trigonal TiTaAlC [P3̄m1] by PET-OMAD-S (machine-learned potential) -> relative energy E_rel (reference: P63mc structure) 32.92 meV per atom
hexagonal SiC (carborundum) [P6̄m2] by TPSS (remark: doubtful: it includes the strain energy of another functional's geometry) -> relative energy E_rel (reference: P63mc structure) 1335 meV per atom